Relaxed structures from a DFT study of CoCp2 adsorbed on hydroxylated anatase TiO2(001), with 4.7 terminal OH per nm²

They can include metastable forms and reference structures, such as a clean host or a free molecule. Learned potentials proposed many of the starting structures, and made any amorphous part.

A slab (C10CoH22O78Ti36, net moment 1 μB), relaxed in r2SCAN+rVV10 with the first 63 atoms held:
147
Lattice="11.3252 0 0 0 11.3252 0 0 0 33" pbc="T T F"
H 8.209 0.358 5
H 1.219 0.565 5.51
H 5.074 3.08 5.616
O 7.602 0.597 5.709
H 11.316 2.146 5.725
O 0.296 0.587 5.818
O 3.492 0.589 5.821
H 3.692 1.567 5.768
H 7.426 2.144 5.76
O 11.254 3.138 5.788
O 4.137 3.077 5.883
O 7.269 3.125 5.881
O 0.017 5.879 6.621
O 3.733 5.895 6.627
O 7.56 5.909 6.598
O 11.28 9.149 6.622
O 3.805 9.166 6.598
O 7.571 9.197 6.658
Ti 11.31 4.165 7.205
Ti 3.755 10.856 7.22
Ti 7.536 10.867 7.233
Ti 3.772 4.221 7.28
Ti 7.527 4.213 7.252
Ti 11.322 10.812 7.269
Ti -0.001 7.499 7.414
Ti 3.772 7.538 7.405
Ti 7.549 7.511 7.417
O 9.453 11.131 7.65
O 5.666 11.151 7.643
O 1.909 3.917 7.657
O 9.411 4.004 7.693
O 5.644 4.198 7.778
O 5.663 7.532 7.775
O 9.434 7.519 7.785
O 1.884 7.566 7.78
O 1.871 10.9 7.752
O 3.765 3.738 9.233
O 7.541 3.722 9.218
O 11.323 3.737 9.187
O 7.551 11.246 9.197
O 11.315 11.25 9.237
O 3.781 11.277 9.204
O 3.774 7.502 9.328
O 7.546 7.479 9.333
O 11.324 7.494 9.337
Ti 1.874 3.714 9.639
Ti 9.431 3.734 9.633
Ti 5.655 11.305 9.639
Ti 9.438 11.298 9.65
Ti 5.659 3.75 9.663
Ti 1.887 7.501 9.727
Ti 5.658 7.518 9.728
Ti 9.437 7.51 9.728
Ti 1.89 11.271 9.658
O 1.877 1.839 10.058
O 5.665 1.846 10.059
O 9.434 1.844 10.06
O 1.883 5.615 10.093
O 5.657 5.631 10.125
O 9.435 5.617 10.103
O 1.894 9.389 10.119
O 5.66 9.404 10.093
O 9.427 9.398 10.096
O 5.634 11.29 11.612
O 9.434 11.296 11.638
O 1.863 3.721 11.674
O 5.666 3.722 11.698
O 9.438 3.722 11.682
O 1.886 7.511 11.673
O 5.666 7.515 11.704
O 9.429 7.505 11.694
O 1.895 11.298 11.661
Ti 1.881 9.409 12.021
Ti 5.656 9.411 12.015
Ti 9.438 9.409 12.01
Ti 5.642 1.831 12.069
Ti 1.88 1.859 12.084
Ti 9.425 1.857 12.074
Ti 1.876 5.611 12.08
Ti 5.672 5.593 12.112
Ti 9.443 5.596 12.114
O 3.771 9.406 12.427
O 7.543 9.419 12.411
O 11.322 9.398 12.419
O 7.544 1.807 12.505
O 11.315 1.788 12.55
O 3.781 5.61 12.534
O 3.751 1.847 12.556
O 0 5.606 12.552
O 7.549 5.611 12.592
O 5.663 1.443 13.995
O 1.898 6.049 13.991
O 1.878 9.424 13.994
O 9.436 9.419 13.973
O 5.661 9.471 14
O 1.868 1.747 14.134
O 9.405 1.701 14.097
O 5.637 5.815 14.134
O 9.464 5.844 14.096
Ti 3.761 9.435 14.322
Ti 7.556 9.402 14.307
Ti 11.319 9.416 14.327
Ti 7.543 1.381 14.443
Ti 0.008 1.439 14.487
Ti 3.779 1.434 14.512
Ti 0.022 6.105 14.512
Ti 3.768 6.105 14.454
Ti 7.574 6.052 14.545
O 3.796 7.793 15.118
O 7.55 7.772 15.123
O 7.606 11.043 15.131
O 11.305 11.09 15.101
O 11.304 7.802 15.155
O 3.719 11.07 15.157
O 4.085 2.488 15.931
O 7.223 2.497 15.899
O 3.416 4.988 15.899
O 0.319 5.062 15.936
O 11.153 2.541 15.991
H 3.87 3.463 15.98
H 0.17 4.075 15.986
O 7.597 5.078 16.031
H 6.268 2.527 16.099
H 7.529 4.089 16.051
H 2.457 4.962 16.084
H 10.248 2.57 16.326
H 5.636 7.647 16.461
H 5.647 10.882 16.46
C 5.65 7.61 17.537
C 5.706 10.9 17.535
H 7.901 10.807 17.9
H 7.828 7.549 17.979
H 3.484 7.697 18.044
H 3.561 10.958 18.124
C 6.903 10.864 18.307
C 4.507 7.642 18.383
C 6.816 7.567 18.351
C 4.597 10.943 18.425
Co 5.717 9.254 18.746
C 6.397 7.603 19.709
C 4.966 7.652 19.73
C 6.534 10.858 19.68
C 5.105 10.902 19.753
H 7.209 10.796 20.52
H 7.042 7.623 20.574
H 4.349 7.716 20.613
H 4.519 10.88 20.659

A slab (C10CoH22O78Ti36, net moment 1 μB), relaxed in r2SCAN+rVV10 with the first 63 atoms held:
147
Lattice="11.3252 0 0 0 11.3252 0 0 0 33" pbc="T T F"
H 8.209 0.358 5
H 1.219 0.565 5.51
H 5.074 3.08 5.616
O 7.602 0.597 5.709
H 11.316 2.146 5.725
O 0.296 0.587 5.818
O 3.492 0.589 5.821
H 3.692 1.567 5.768
H 7.426 2.144 5.76
O 11.254 3.138 5.788
O 4.137 3.077 5.883
O 7.269 3.125 5.881
O 0.017 5.879 6.621
O 3.733 5.895 6.627
O 7.56 5.909 6.598
O 11.28 9.149 6.622
O 3.805 9.166 6.598
O 7.571 9.197 6.658
Ti 11.31 4.165 7.205
Ti 3.755 10.856 7.22
Ti 7.536 10.867 7.233
Ti 3.772 4.221 7.28
Ti 7.527 4.213 7.252
Ti 11.322 10.812 7.269
Ti -0.001 7.499 7.414
Ti 3.772 7.538 7.405
Ti 7.549 7.511 7.417
O 9.453 11.131 7.65
O 5.666 11.151 7.643
O 1.909 3.917 7.657
O 9.411 4.004 7.693
O 5.644 4.198 7.778
O 5.663 7.532 7.775
O 9.434 7.519 7.785
O 1.884 7.566 7.78
O 1.871 10.9 7.752
O 3.765 3.738 9.233
O 7.541 3.722 9.218
O 11.323 3.737 9.187
O 7.551 11.246 9.197
O 11.315 11.25 9.237
O 3.781 11.277 9.204
O 3.774 7.502 9.328
O 7.546 7.479 9.333
O 11.324 7.494 9.337
Ti 1.874 3.714 9.639
Ti 9.431 3.734 9.633
Ti 5.655 11.305 9.639
Ti 9.438 11.298 9.65
Ti 5.659 3.75 9.663
Ti 1.887 7.501 9.727
Ti 5.658 7.518 9.728
Ti 9.437 7.51 9.728
Ti 1.89 11.271 9.658
O 1.877 1.839 10.058
O 5.665 1.846 10.059
O 9.434 1.844 10.06
O 1.883 5.615 10.093
O 5.657 5.631 10.125
O 9.435 5.617 10.103
O 1.894 9.389 10.119
O 5.66 9.404 10.093
O 9.427 9.398 10.096
O 5.635 11.291 11.612
O 9.435 11.295 11.638
O 1.872 3.721 11.674
O 5.659 3.721 11.696
O 9.435 3.722 11.685
O 1.882 7.51 11.674
O 5.668 7.514 11.703
O 9.432 7.506 11.694
O 1.893 11.298 11.661
Ti 1.893 9.409 12.021
Ti 5.65 9.411 12.011
Ti 9.432 9.409 12.013
Ti 5.638 1.832 12.068
Ti 1.887 1.858 12.085
Ti 9.421 1.856 12.076
Ti 1.886 5.61 12.081
Ti 5.668 5.591 12.108
Ti 9.439 5.598 12.116
O 3.771 9.405 12.431
O 7.544 9.418 12.411
O 11.323 9.401 12.415
O 7.543 1.807 12.504
O 3.782 5.624 12.534
O 3.75 1.838 12.558
O 11.315 1.796 12.551
O 0.001 5.597 12.552
O 7.547 5.61 12.589
O 5.664 1.468 13.997
O 1.903 6.038 13.995
O 1.886 9.422 13.994
O 9.433 9.418 13.991
O 5.658 9.473 13.982
O 1.868 1.75 14.138
O 9.403 1.677 14.097
O 5.635 5.783 14.131
O 9.461 5.877 14.094
Ti 0.005 9.418 14.306
Ti 3.773 9.434 14.342
Ti 7.535 9.399 14.307
Ti 7.533 1.376 14.443
Ti 0.015 1.445 14.48
Ti 3.786 1.43 14.527
Ti 7.553 6.05 14.541
Ti 0.029 6.101 14.495
Ti 3.778 6.108 14.471
O -0.001 7.802 15.142
O 3.815 7.789 15.128
O 7.517 7.769 15.123
O 7.574 11.038 15.134
O 11.321 11.088 15.094
O 3.732 11.068 15.165
O 4.073 2.491 15.937
O 7.258 2.498 15.903
O 3.415 4.983 15.903
O 0.287 5.076 15.944
O 11.127 2.539 15.988
H 3.863 3.469 15.978
H 0.146 4.089 15.999
H 7.563 4.086 16.046
O 7.624 5.076 16.026
H 6.31 2.522 16.131
H 2.459 4.962 16.095
H 10.209 2.584 16.284
H 9.424 7.571 16.452
H 9.461 10.796 16.49
C 9.446 7.515 17.526
C 9.442 10.801 17.567
H 7.281 7.488 18.04
H 0.301 7.554 17.959
H 7.258 10.74 18.003
H 0.281 10.817 18.092
C 10.615 7.514 18.333
C 8.306 7.481 18.378
C 8.269 10.774 18.378
C 10.578 10.816 18.421
Co 9.442 9.142 18.759
C 8.768 7.486 19.722
C 10.2 7.516 19.695
C 8.68 10.751 19.738
C 10.111 10.766 19.766
H 8.152 7.504 20.608
H 10.847 7.557 20.557
H 8.032 10.692 20.599
H 10.726 10.724 20.651
